First-principles data

ZrSnO4 (space group C2/c, no. 15); rigid-ion Morse (force field); relative energy vs. the I-4m2 polymorph: 18.81 meV/atom
MoPtNi2 (space group Pmm2, no. 25); WC (remark: doubtful: it includes the strain energy of another functional's geometry); relative energy vs. the I-4m2 polymorph: 56.09 meV/atom